DFT results

When PuCu2CsCl8 [P-3m1, trigonal] is calculated with r2SCAN+rVV10, the N(E_F) including spin-orbit coupling is 0.87 per eV per atom.
We ran DFT (r2SCAN) on Pt2Zr2Ca [I4/mmm, tetragonal] and found that its N(E_F) including spin-orbit coupling is 0.45 per eV per atom and its E_coh (SOC) is 5.63 eV per atom.